Calculated properties

We ran r2SCAN+U on Cs2PuI4Br2 (space group C2/m) and found that its ΔE_hull is 37 meV/atom and its calculated density is 4.84 g/cc.

We ran r²SCAN on the Sc-Zr-Ni compound Sc3ZrNi2 (space group Pmc2_1) and found that its 3d orbital population per Sc atom (occupied states) is 1.9, its occupied Sc 3d band centre relative to EF is -1.52 eV, its 4d orbital population per Zr atom (occupied states) is 3.2, its occupied Zr 4d band centre relative to EF is -1.75 eV, its 3d orbital population per Ni atom (occupied states) is 8.8 and its occupied Ni 3d band centre relative to EF is -2.22 eV.

When RbAgPuCl6 (rubidium silver plutonium chloride) (space group P-31c) is calculated with r2SCAN+rVV10, the volume per atom is 32 Å³ per atom.

We ran r²SCAN on the Fe-Rh-Ga compound FeRh6Ga5 (space group Cmmm) and found that its B0 is 215 GPa.

We ran r²SCAN on Ba2CaIrO6 (space group Fm-3m) and found that its average Ba Bader charge is 1.60 e, its average Ca Bader charge is 1.56 e, its average Ir Bader charge is 2.29 e and its average O Bader charge is -1.18 e.

When LaFeSi2 (lanthanum iron silicide) (space group R-3m) is calculated with r²SCAN, the La 5d PDOS at EF (states/eV/La atom) is 0.52, the La 4f PDOS at EF (states/eV/La atom) is 0.068, the Fe 3d PDOS at EF (states/eV/Fe atom) is 0.89 and the Si 3p PDOS at EF (states/eV/Si atom) is 0.17.

We ran r2SCAN+rVV10 on RhGe2Te2Se2 (space group C2/m) and found that its rigidity modulus is 24.2 GPa, its Young's modulus of elasticity is 61.8 GPa, its Poisson ratio is 0.28, its calculated density is 6.52 g/cc, its bulk modulus is 40.0 GPa and its elastic anisotropy (universal index) is 1.6.

We ran r2SCAN+U on K3Zn2NiF9 (potassium zinc nickel fluoride) (space group P-3m1) and found that its avg. spin mag. moment per Ni (own + induced) is 2 μ_B.

We ran r²SCAN on recoil-free γ-ray resonance absorption by iron-57 in VMnFeGe (vanadium manganese iron germanide) (space group F-43m) and found that its Fe isomer shift relative to α-Fe is 0.18 mm/s and its iron quadrupole splitting Δ is 0.00 mm/s.

When Ba(PF6)2 (space group P1) is calculated with r2SCAN + SOC, the spin splitting of the valence band is 1 meV and the conduction-electron spin splitting is 0.00 meV.

We ran r2SCAN+U on LaCr(PO4)2 (space group P-3) and found that its 5d orbital population per La atom (occupied states) is 1.0, its centre of gravity of the occupied La 5d states with respect to the top of the valence band is -3.47 eV, its 4f orbital population per La atom (occupied states) is 0.2, its centre of gravity of the occupied La 4f states with respect to the top of the valence band is -2.29 eV, its 3d orbital population per Cr atom (occupied states) is 4.0 and its centre of gravity of the occupied Cr 3d states with respect to the top of the valence band is -2.15 eV.

When LiErSe2 (lithium erbium selenide) (space group R-3m) is calculated with r²SCAN, the volume per atom is 23 Å³ per atom.

When MnRuRhSi (manganese ruthenium rhodium silicide) (space group F-43m) is calculated with r²SCAN, the minimum Mn–Rh interatomic distance is 2.56 Å, the minimum Mn–Ru interatomic distance is 2.56 Å and the minimum Ru–Si interatomic distance is 2.56 Å.

We ran r²SCAN on Sc2BiSe (scandium bismuth selenide) (space group R-3m) and found that its plasma frequency ωp is 3.64 eV, its vF,rms is 4.78 ×10⁵ m/s, its ρ·λ is 18.3 ×10⁻¹⁶ Ω m², its smallest principal plasma frequency is 2.89 eV, its largest principal value of ωp is 3.97 eV and its product of resistivity and electron mean free path along the most favourable axis is 15.6 ×10⁻¹⁶ Ω m².

When Sc2TiN3 (space group I4/mmm) is calculated with r²SCAN, the CIELAB lightness L* is 52, the color coordinate a* is -8, the b* (CIELAB color) is -9 and the metric chroma C*ab is 13.

When Sc4Ir3Ag (space group R-3m) is calculated with r²SCAN, the silver electric field gradient (Vzz) is -0.74 ×10²¹ V/m² and the asymmetry parameter of the electric field gradient at Ag is 0.00.

We ran r²SCAN on the Ti-Cu-Ga compound Ti3CuGa3 (space group C2/m) and found that its rigidity modulus is 64.2 GPa, its Young's modulus of elasticity is 164 GPa, its Poisson ratio is 0.28, its calculated density is 6.43 g/cc, its bulk modulus is 124 GPa and its elastic anisotropy (universal index) is 1.0.

When the Ti-Pt-Cu compound Ti2PtCu (space group P2_1/m) is calculated with r²SCAN, the N(EF) is 0.54 per eV per atom.

When Na2PrHoS4 (sodium praseodymium holmium sulfide) (space group P2/m) is calculated with r2SCAN shifted to the HSE06 gap, the long-wavelength index of refraction is 2.23, the high-frequency dielectric constant is 4.98, the refractive index at 589 nm is 2.35, the long-wavelength birefringence is 0.126, the Δn(589 nm) is 0.157 and the Abbe's number is 14.

We ran r²SCAN on Zr2NiGe (space group P21/m) and found that its real part of the dielectric function at 633 nm is 0.39 and its imaginary part of the dielectric function at 633 nm is 15.

We ran r²SCAN on the Sc-Ni-Cu compound Sc2NiCu (space group P4/mmm) and found that its mean interband ε″ (800–2500 nm) is 13.

When Y2GaSi (yttrium gallium silicide) (space group Amm2) is calculated with r²SCAN, the plasma frequency ωp is 2.50 eV, the vF,rms is 4.22 ×10⁵ m/s, the ρ·λ is 35.3 ×10⁻¹⁶ Ω m², the smallest principal plasma frequency is 0.96 eV, the largest principal value of ωp is 4.02 eV and the product of resistivity and electron mean free path along the most favourable axis is 14.1 ×10⁻¹⁶ Ω m².

We ran r2SCAN + SOC on Bi2InO4F (space group C2/m) and found that its spin splitting of the valence band is 0.00 meV, its linear-in-k valence-band spin-splitting parameter is 0.00 eV Å, its conduction-electron spin splitting is 0.00 meV and its spin-splitting strength α in the conduction band is 0.00 eV Å.

We ran r2SCAN+rVV10 on TlPdPS4 (space group I4/mcm) and found that its splitting of the top two valence bands is 0.19 eV.

We ran r²SCAN on the Pt-In-Ga compound Pt3InGa2 (space group P2_1/m) and found that its plasma frequency ωp is 5.23 eV, its vF,rms is 8.70 ×10⁵ m/s, its ρ·λ is 16.5 ×10⁻¹⁶ Ω m², its smallest principal plasma frequency is 3.73 eV, its largest principal value of ωp is 6.35 eV and its product of resistivity and electron mean free path along the most favourable axis is 11.4 ×10⁻¹⁶ Ω m².

We ran r2SCAN+rVV10 on SnBiAsS (space group Pmm2) and found that its magnitude of the S quadrupole coupling constant is 2.56 MHz and its highest S NQR frequency is 1.41 MHz.

We ran r²SCAN on LaY2MgO (lanthanum yttrium magnesium oxide) (space group P4/mmm) and found that its 2p orbital population per O atom (occupied states) is 4.8 and its occupied O 2p band centre relative to EF is -5.77 eV.

When the Sr-Au-Sn compound Sr2AuSn (space group P4/mmm) is calculated with r²SCAN, the real part of the dielectric function at 633 nm is -6.9 and the imaginary part of the dielectric function at 633 nm is 9.7.

We ran r²SCAN on Cs2LiCo(CN)6 (space group Fm-3m) and found that its 2p orbital population per N atom (occupied states) is 3.6 and its centre of gravity of the occupied N 2p states with respect to the top of the valence band is -1.97 eV.

We ran HSE on YCuSnTe3 (yttrium copper tin telluride) (space group Pnma) and found that its computed band gap is 1.2 eV.

When BaTeS3 (space group Pna2_1) is calculated with r2SCAN+rVV10 shifted to the HSE06 gap, the computed onset energy in excess of the band gap Eg is 0.10 eV, the photon energy at which the direct absorption coefficient reaches 10 μm⁻¹ is 2.51 eV, the linear absorption coefficient (direct transitions, 589 nm) is 1.0 per μm and the ideal solar cell efficiency for a 0.5 μm thick absorber with direct absorption only is 20.3 %.

When Hf3Pd2Cu2As4 (space group Pm) is calculated with r²SCAN, the volume per atom is 17 Å³ per atom.